When a substitutional Cu impurity at the Zn site in ZnLi2Ge in F-43m, no. 216 (site fraction 1/8) is calculated with DFT (PBEsol), the substitution energy is -0.41 eV.
When SnMgCS in R3m, no. 160 is calculated with DFT (r2SCAN) (remark: doubtful: it includes the strain energy of another functional's geometry), the formation energy is 0.27 eV per atom.
When a free-standing 2D crystal of PbFCl-type BiOBr (layer count 3) is calculated with LDA (VWN), the calculated smallest direct gap is 2.366 eV. As measured, bulk BiOBr (P4/nmm) has a smallest direct gap of 3.0 eV (293 K, optical absorption).
When a (11-20)-oriented surface of Zn2CdMgS4 in P3m1, no. 156 (thickness t = 3.9 Å) is calculated with DFT (PBE), the electron affinity is 3.13 eV.
When 2H-CuInO2 in P63/mmc is calculated with DFT (PBE), the lattice constant a is 3.360 Å and the lattice constant c is 11.64 Å.
We ran DFT (PBEsol) on a substitutional Y impurity at the Sc site (next to 1 Cu, 3 Ir and 4 Zn) in Zn2CuIrSc4 in R-3m, no. 166 (site fraction 1/16) (remark: doubtful: the average over energy may be far from the value at the Fermi level itself, and can even change the other way) and found that its density of states within about 0.4 eV of the Fermi level is 0.662 states/eV per atom.
When a substitutional Y impurity at the Ba site in cubic SnBaO3 (site fraction 1/7) is calculated with DFT (PBEsol), the lattice constant a is 4.141 Å, the mean distance from the doped site to its 12 nearest neighbours is 2.770 Å and the change in volume per atom is 1.156 %.
We ran DFT (PBEsol) on a substitutional As impurity at the N site in In2NSb in P-4m2, no. 115 (site fraction 1/8) and found that its substitution energy is -1.11 eV.
When a (001)-oriented surface of CrB-type NbB (thickness t = 6.3 Å) is calculated with DFT (PBEsol), the work function is 3.61 eV. Experiment gives NbB (Cmcm) a work function of 3.61 eV (298 K).
We ran DFT (PBE) on a (101)-oriented surface of tetragonal WSi2 (thickness t = 8.9 Å) (remark: doubtful: it includes the strain energy of another functional's geometry) and found that its surface energy is 2.19 J/m².
We ran DFT (PBEsol) on Pt in Fm-3m, no. 225 and found that its lattice constant a is 3.917 Å, its density is 21.57 g/cm³, its mean distance to the nearest neighbour is 2.769 Å and its mean distance from Pt to its 12 nearest neighbours is 2.769 Å. Experiment gives it a = 3.924 Å (cubic) and a density of 21.4 g/cm³ (at STP).
We ran DFT (PBE) on Fe3Cr in Fm-3m, no. 225 (remark: doubtful) and found that its density of states within about 0.4 eV of the Fermi level is 1.083 states/eV per atom, its spin polarisation near the Fermi level is 10.10 %, its largest spin moment on one atom is 2.316 μB, its Drude plasma energy (mean over directions) is 4.509 eV, its resistivity times mean free path, ρλ (mean over directions) is 7.442 10⁻¹⁶ Ω m² and its energy of mixing from Cr and Fe in the Im-3m structure is 59.54 meV/atom.
We ran DFT (PBEsol) on a (10-10)-oriented surface of hexagonal Laves phase Al2Hf (thickness t = 9.0 Å) and found that its work function is 3.96 eV.
When the (10-10) surface of AgLiCl2 in R-3m (5.4 Å film) is calculated with DFT (r2SCAN), the surface energy is 0.28 J/m².
When a (110)-oriented surface of Al2RhIr in P4/mmm, no. 123 (thickness t = 4.2 Å) is calculated with DFT (PBEsol), the work function is 4.98 eV.
We ran rVV10 on Ge2SSe in P21/m (remark: without LO-TO splitting) and found that its highest zone-center phonon is 283 cm⁻¹.
When neutral interstitial Ge in SiGe in P3m1, no. 156 (32-atom supercell) is calculated with DFT (PBEsol), the largest shift of a host atom is 0.215 Å.
When a neutral Pt monovacancy (next to 6 Te) in PtSTe in P-3m1, no. 164 (24-atom supercell) is calculated with r²SCAN+D3(BJ), the mean outward shift of the defect site's first shell of neighbours is -0.098 Å and the largest shift of a host atom is 0.705 Å.
When NbVO5 in Cm is calculated with DFT (PBEsol), the volume is 13.0 Å³ per atom.
When a substitutional Br impurity at the Se site (site 2 of 2) in HfSSe in R3m, no. 160 (site fraction 1/8) is calculated with DFT (PBEsol), the calculated widest gap near the Fermi level is 0.331 eV and the calculated gap between filled and empty levels is 0.000 eV.
We ran DFT (PBEsol) on a neutral Sn vacancy in Sn3Ge5 in P-43m (32-atom cell) and found that its density of states within about 0.4 eV of the Fermi level is 0.284 states/eV per atom.
We ran GFN1-xTB (tight binding) on As substituting for Si (site 2 of 9) in GeSi9C2 in P3m1 (11.1% As) and found that its density of states within about 0.4 eV of the Fermi level is 0.245 states/eV per atom.
We ran DFT (PBEsol) on a substitutional Al impurity at the Ge site in a sheet of GeGaSbTe4 (site fraction 1/4) and found that its density of states within about 0.4 eV of the Fermi level is 0.376 states/eV per atom.
When a (11-20)-oriented surface of TiAs in P6_3/mmc, no. 194 (thickness t = 7.2 Å) is calculated with DFT (PBEsol), the mean distance to the nearest neighbour is 2.469 Å, the distance between the film's outermost nuclei is 5.977 Å and the shortest distance between two atoms is 2.422 Å.